Simulation summary

1. the reaction CH2CHCH2O* + O* → CH2CHCHO* + OH* on Rh(111): optB88-vdW//rev-vdW-DF2 (remark: the same calculation in rev-vdW-DF2 missed its lab check) activation barrier with respect to the separately adsorbed reactants 1.26 eV
2. aqueous cleavage of the Si-N bond of Si(OSi(OH)3)(OH)2-NHSiH3 (a cluster model of nitride with silica on it) by OH⁻, 1 M etchant, 3 more waters treated explicitly, associative channel: LC-ωPBE-D3(BJ)/SMD//B3LYP-D4 (remark: this method missed its lab check; in ωB97M-V/SMD it lies below a neighboring minimum, so is no barrier from that side) Gibbs free energy of TS3 (Si-N bond cleavage) relative to the separated reactants at 25 °C 8.3 kJ/mol
3. gas-phase dissociative electron attachment e⁻ + InMe3(py) → InMe2(py)⁻ (as loosely held pieces) + CH3, py: pyridine: r2SCAN-D4//ωB97X-D3(BJ) (remark: not checked against measurements) thermodynamic energy threshold E_thr at 0 K 1.68 eV
4. gas-phase dissociation Ge(CH2tBu)Cl3 → Ge(CH2tBu)Cl2 + Cl: ωB97M-V//ωB97X-D3(BJ) (remark: not checked against measurements) bond dissociation energy at 0 K 3.97 eV
5. reaction Ru(cymene)* → Ru(cyclo[C(CH(CH3)2)CHCHC(CH2)CHCH])* + H* on Ru(0001), cymene: p-cymene: rev-vdW-DF2 (remark: this method missed its lab check) activation energy from the adsorbed reactant 0.86 eV
6. 180° domain wall on the (11-20) plane in wurtzite CdSe, a-plane (armchair) inversion domain boundary, -3% basal-plane biaxial strain: DFT (PBEsol) (remark: not checked against measurements) areal energy density of the domain wall 135.5 mJ/m², domain-wall migration barrier per unit area 127.5 mJ/m², polarization difference across the domain wall 108.5 μC cm⁻²
7. anatase-structured TiO2–SnO2 ordered as a (001) superlattice, 2 and 2 cation planes in turn, stress-free, space group Pmma, the ideal anatase cell's axes a ≤ b: r2SCAN+rVV10 (remark: this method missed its lab check) soft-mode frequency along the a axis 115 cm^-1, ω_soft (E ∥ b) 42 cm^-1, frequency of the soft mode polarized along c 404 cm^-1, soft-mode share of the a-axis lattice permittivity 0.70, soft-mode fraction of the ionic dielectric constant along b 0.46, fractional soft-mode contribution to ε_ion along c 0.92
8. Si–H bond-breaking reaction of silicon with NH3 in aqueous media (cluster model: Si(SiH3)3–H), reactants plus 3 explicit H2O, etchant conc. 1 M, direct non-adduct route: PBE0-D3(BJ)/SMD//B3LYP-D4 (remark: this method missed its lab check; in ωB97M-V/SMD it lies below a neighboring minimum, so is no barrier from that side) ΔG(separated reactants → TS2) at 25 °C (H transfer) 142.7 kJ/mol